First-principles data

rev-vdW-DF2 predicts that an ordered monolayer of the thiol C12H23F3S (R-SH → RS* + H*, R = 12,12,12-trifluorododecyl, H* on a surface anion) on bare rutile TiO2(110) (3.49 molecules per nm², 2 per cell) (remark: not checked against measurements; sensitive to the slab's thickness) has a reaction energy per molecule (from the uncoated surface and the gas, negative if favourable) of -1.68 eV and a reaction energy per area (from the uncoated surface and the gas, negative if favourable) of -5.8 eV/nm².
optB88-vdW on rev-vdW-DF2 geometries predicts that an ordered monolayer of the phosphonic acid C11H23O3P (R-PO(OH)2 → RPO3H* + ½ H2, R = undec-10-enyl) on clean copper (100) surface (4.51 molecules per nm², 2 per cell) (remark: not checked against measurements) has a reaction energy per molecule (from the uncoated surface and the gas, negative if favourable) of -3.03 eV.
BEEF-vdW on rev-vdW-DF2 geometries gives an ordered monolayer of the carboxylic acid C9H18O2 (R-COOH → RCOO* + ½ H2, R = octyl) on clean iridium (111) surface (4.49 molecules per nm², 2 per cell) (remark: not checked against measurements; a thicker slab probably binds a little more strongly) a reaction energy per molecule (from the uncoated surface and the gas, negative if favourable) of -0.98 eV.
rev-vdW-DF2 gives an ordered monolayer of the phosphonic acid C11H25O3P (R-PO(OH)2 → RPO3H* + H*, R = undecyl, H* on a surface anion) on adsorbate-free rutile-type SnO2(110) (4.66 molecules per nm², 2 per cell) (remark: not checked against measurements; sensitive to the slab's thickness; not every molecule is bonded to the surface; a proton has passed between the heads, so the equation gives their average form) a reaction energy per molecule (from the uncoated surface and the gas, negative if favourable) of -3.38 eV and a reaction energy per area (from the uncoated surface and the gas, negative if favourable) of -15.7 eV/nm².
rev-vdW-DF2 predicts that an ordered monolayer of the aminosilane C16H34F3NSi (O-H* + R-SiMe2(NMe2) → O-SiMe2R* + HNMe2, R = 12,12,12-trifluorododecyl) on hydroxylated α-Al2O3(0001) surface with 15.3 bridging OH groups per nm² (3.41 molecules per nm², 2 per cell) (remark: not checked against measurements) has a reaction energy per molecule (from the uncoated surface and the gas, negative if favourable) of -0.22 eV and a reaction energy per area (from the uncoated surface and the gas, negative if favourable) of -0.8 eV/nm².
optB88-vdW on rev-vdW-DF2 geometries predicts that an ordered monolayer of the phosphonic acid C8H19O3P (R-PO(OH)2 → RPO3H* + ½ H2, R = octyl) on bare (110) surface of NiAl (4.33 molecules per nm², 1 per cell) (remark: not checked against measurements) has a reaction energy per molecule (from the uncoated surface and the gas, negative if favourable) of -3.39 eV.
BEEF-vdW on rev-vdW-DF2 geometries gives an ordered monolayer of the phosphonic acid C11H23O3P (R-PO(OH)2 → RPO3H* + ½ H2, R = undec-10-enyl) on clean silver (111) surface (3.97 molecules per nm², 2 per cell) (remark: not checked against measurements) a reaction energy per molecule (from the uncoated surface and the gas, negative if favourable) of -1.43 eV and a work function of the uncoated surface of 4.67 eV.
r²SCAN+rVV10 on rev-vdW-DF2 geometries predicts that an ordered monolayer of the alcohol C4H10O (R-OH → RO* + ½ H2, R = butyl) on bare TiN(100) (3.74 molecules per nm², 1 per cell) (remark: not checked against measurements) has a reaction energy per molecule (from the uncoated surface and the gas, negative if favourable) of -1.78 eV and a work function of the uncoated surface of 2.80 eV.
optB88-vdW on rev-vdW-DF2 geometries gives an ordered monolayer of the amine C6H7N (R-NH2 → RNH2*, R = phenyl) on bare β-Mo2N(001) (3.69 molecules per nm², 2 per cell) (remark: not checked against measurements; r2SCAN+rVV10's magnetism here may be an artefact; the uncoated surface has a lower, rebuilt form; a ring has leant over, and binds through its carbons) a reaction energy per molecule (from the uncoated surface and the gas, negative if favourable) of -1.62 eV.
r²SCAN+rVV10 on rev-vdW-DF2 geometries predicts that an ordered monolayer of the amine C4H11N (R-NH2 → RNH2*, R = butyl) on clean niobium (110) surface (4.34 molecules per nm², 1 per cell) (remark: not checked against measurements) has a reaction energy per molecule (from the uncoated surface and the gas, negative if favourable) of -1.27 eV and a work function of the uncoated surface of 4.68 eV.
BEEF-vdW on rev-vdW-DF2 geometries predicts that an ordered monolayer of the carboxylic acid C12H24O2 (R-COOH → RCOO* + ½ H2, R = undecyl) on clean nickel (111) surface (4.81 molecules per nm², 1 per cell) (remark: not checked against measurements) has a reaction energy per molecule (from the uncoated surface and the gas, negative if favourable) of -1.26 eV and a work function of the uncoated surface of 5.28 eV.
BEEF-vdW on rev-vdW-DF2 geometries gives an ordered monolayer of the amine C8H19N (R-NH2 → RNH2*, R = octyl) on bare AlN(10-10) (2.59 molecules per nm², 2 per cell) (remark: not checked against measurements; protons moved, so the layer isn't quite the equation's product) a reaction energy per molecule (from the uncoated surface and the gas, negative if favourable) of -2.80 eV.
optB88-vdW on rev-vdW-DF2 geometries gives an ordered monolayer of the carboxylic acid C19H38O2 (R-COOH → RCOO* + ½ H2, R = octadecyl) on clean aluminum (111) surface (3.63 molecules per nm², 1 per cell) (remark: not checked against measurements; a thicker slab binds a little more weakly) a reaction energy per molecule (from the uncoated surface and the gas, negative if favourable) of -3.92 eV.
optB88-vdW on rev-vdW-DF2 geometries gives an ordered monolayer of the alkene C8H7F9 (Si-H* + R-CH=CH2 → Si-CH2CH2R*, R = 1H,1H,2H,2H-perfluorohexyl) on Si(111), with one H on each top Si atom (2.23 molecules per nm², 2 per cell) (remark: not checked against measurements) a reaction energy per molecule (from the uncoated surface and the gas, negative if favourable) of -2.06 eV.
BEEF-vdW on rev-vdW-DF2 geometries gives an ordered monolayer of the alcohol C10H5F17O (R-OH → RO* + ½ H2, R = 1H,1H,2H,2H-perfluorodecyl) on bare Pt(111) (2.5 molecules per nm², 1 per cell) (remark: not checked against measurements) a reaction energy per molecule (from the uncoated surface and the gas, negative if favourable) of -0.17 eV and a work function of the uncoated surface of 5.92 eV.
r²SCAN+rVV10 on rev-vdW-DF2 geometries predicts that an ordered monolayer of the carboxylic acid C19H38O2 (R-COOH → RCOO* + ½ H2, R = octadecyl) on clean cobalt (0001) surface (5.44 molecules per nm², 2 per cell) (remark: not checked against measurements) has a reaction energy per molecule (from the uncoated surface and the gas, negative if favourable) of -2.59 eV and a work function of the uncoated surface of 5.12 eV.
rev-vdW-DF2 gives an ordered monolayer of the thiol C12H26S (R-SH → RS* + ½ H2, R = dodecyl) on bare Ru(10-10) (3.49 molecules per nm², 2 per cell) (remark: not checked against measurements) a reaction energy per molecule (from the uncoated surface and the gas, negative if favourable) of -3.30 eV, a reaction energy per area (from the uncoated surface and the gas, negative if favourable) of -11.5 eV/nm² and a work function of the uncoated surface of 5.03 eV.
rev-vdW-DF2 predicts that an ordered monolayer of the carboxylic acid C13H23F3O2 (R-COOH → RCOO* + H*, R = 12,12,12-trifluorododecyl, H* on a surface anion) on pristine (10-10) surface of wurtzite ZnO (2.98 molecules per nm², 1 per cell) (remark: not checked against measurements) has a reaction energy per molecule (from the uncoated surface and the gas, negative if favourable) of -3.25 eV and a reaction energy per area (from the uncoated surface and the gas, negative if favourable) of -9.7 eV/nm².
BEEF-vdW on rev-vdW-DF2 geometries predicts that an ordered monolayer of the phosphonic acid C11H26NO3P (R-PO(OH)2 → RPO3H* + ½ H2, R = 11-aminoundecyl) on bare (110) surface of RuAl (3.19 molecules per nm², 2 per cell) (remark: not checked against measurements; r2SCAN+rVV10's magnetism here may be an artefact) has a reaction energy per molecule (from the uncoated surface and the gas, negative if favourable) of -2.32 eV and a work function of the uncoated surface of 4.91 eV.
rev-vdW-DF2 predicts that an ordered monolayer of the amine C18H39N (R-NH2 → RNH2*, R = octadecyl) on clean rhodium (111) surface (4.02 molecules per nm², 1 per cell) (remark: not checked against measurements) has a reaction energy per molecule (from the uncoated surface and the gas, negative if favourable) of -2.61 eV, a reaction energy per area (from the uncoated surface and the gas, negative if favourable) of -10.5 eV/nm² and a work function of the uncoated surface of 5.49 eV.
r²SCAN+rVV10 on rev-vdW-DF2 geometries gives an ordered monolayer of the thiol C18H38S (R-SH → RS* + H*, R = octadecyl, H* on a surface anion) on bare (100) surface of MgO (3.79 molecules per nm², 1 per cell) (remark: not checked against measurements; protons moved, so the layer isn't quite the equation's product) a reaction energy per molecule (from the uncoated surface and the gas, negative if favourable) of -2.01 eV.
optB88-vdW on rev-vdW-DF2 geometries predicts that an ordered monolayer of the phosphonic acid C4H11O3P (R-PO(OH)2 → RPO3H* + H*, R = butyl, H* on a surface anion) on ZrO2(001) (monoclinic, clean surface) (2.48 molecules per nm², 2 per cell) (remark: not checked against measurements; the surface may rebuild to a lower form; protons moved, so the layer isn't quite the equation's product; includes a rearrangement of the surface) has a reaction energy per molecule (from the uncoated surface and the gas, negative if favourable) of -4.04 eV.
BEEF-vdW on rev-vdW-DF2 geometries gives an ordered monolayer of the phosphonic acid C8H19O3P (R-PO(OH)2 → RPO3H* + H*, R = octyl, H* on a surface anion) on bare tetragonal SrTiO3(001), TiO2-ended (3.3 molecules per nm², 1 per cell) (remark: not checked against measurements) a reaction energy per molecule (from the uncoated surface and the gas, negative if favourable) of -3.16 eV.
rev-vdW-DF2 predicts that an ordered monolayer of the amine C18H39N (R-NH2 → RNH2*, R = octadecyl) on bare Re(0001) (5.08 molecules per nm², 1 per cell) (remark: not checked against measurements) has a reaction energy per molecule (from the uncoated surface and the gas, negative if favourable) of -2.27 eV, a reaction energy per area (from the uncoated surface and the gas, negative if favourable) of -11.5 eV/nm² and a work function of the uncoated surface of 5.24 eV.